| crystal | space group | system | theory | remark | energy of formation [eV] | experimental value |
|---|---|---|---|---|---|---|
| SnGe$_2$ | P3m1, trigonal | neutral fluorine interstitial, 24-atom host supercell, Ge-rich regime | optB86b-vdW | doubtful: it includes the strain energy of another functional's geometry | -2.38 | - |
| hexagonal close-packed iridium | - | neutral vacancy, vs. pure elements, 36 atoms/cell | DFT (PBEsol) | doubtful | 1.43 | Ir (Fm-3m): vacancy formation energy 1.97 eV |
| Cs$_3$NbO$_8$ | I$\bar{4}$2m, tetragonal | neutral vacancy on the cesium sublattice (8-fold site), vs. pure elements, 48 atoms/cell | DFT (PBEsol) | - | 3.65 | - |
| WMoS$_2$Se$_2$ | P$\bar{6}$m2, hexagonal | neutral vacancy on the sulfur sublattice, vs. pure elements, 24 atoms/cell | PBE+D3(BJ) | - | 3.71 | - |
| Sr$_2$PtAgAs$_2$ | P$\bar{6}$m2, hexagonal | neutral silver-on-arsenic antisite (next to 3 Ag), vs. pure elements, 24 atoms/cell | SevenNet-0 (machine-learned potential) | - | 1.69 | - |
| NbWSe$_4$ | P$\bar{6}$m2, hexagonal | neutral vacancy on the tungsten sublattice, vs. pure elements, 24 atoms/cell | optB88-vdW | doubtful: it includes the strain energy of another functional's geometry | 4.16 | - |
| WMoSe$_4$ | Pmma, orthorhombic | neutral molybdenum-on-selenium antisite (next to 2 Mo and 1 W), vs. pure elements, 24 atoms/cell | DFT (LDA) | doubtful: it includes the strain energy of another functional's geometry | 5.57 | - |
| Cd3SSeTe | P3m1 | neutral Cd interstitial, 36-atom cell, from the pure elements | MACE-MPA-0+D3(BJ) (machine-learned potential) | - | 1.19 | - |
| platinum digermanide | Pnnm, orthorhombic | neutral vacancy on the platinum sublattice, 24-atom host supercell, Ge-rich regime | SCAN | doubtful: it includes the strain energy of another functional's geometry | 1.58 | - |
| HfZrTi$_2$O$_8$ | P2, monoclinic | neutral hafnium-on-titanium antisite (site 1 of 2), vs. pure elements, 36 atoms/cell | PET-OMat-S (machine-learned potential) | - | -1.51 | - |
| HfSnGe$_2$O$_8$ | Cmm2, orthorhombic | neutral hafnium-on-germanium antisite (site 2 of 2), vs. pure elements, 24 atoms/cell | DFT (LDA) | doubtful: it includes the strain energy of another functional's geometry | -5.54 | - |
| tetragonal PbTiO3 | P4mm | neutral Ti interstitial, 30-atom cell, from the pure elements | SevenNet-0 (machine-learned potential) | - | 0.25 | - |
| WMoN$_2$ | P6$_3$/mmc, hexagonal | neutral oxygen interstitial, vs. pure elements, 32 atoms/cell | DFT (r2SCAN) | doubtful: it includes the strain energy of another functional's geometry | 2.32 | - |
| selenium | P3$_1$21, trigonal | neutral hydrogen interstitial, vs. pure elements, 27 atoms/cell | PBE+D4 | doubtful: it includes the strain energy of another functional's geometry | 0.81 | - |
| zinc sulfide | Cm, monoclinic | neutral vacancy on the zinc sublattice (site 5 of 5), 30-atom host supercell, Zn-rich regime | DFT (PBE) | - | 4.12 | - |
| CoNi$_3$Si$_8$ | Pm$\bar{3}$m, cubic | neutral silicon-on-nickel antisite, vs. pure elements, 24 atoms/cell | DFT (PBE) | - | 3.09 | - |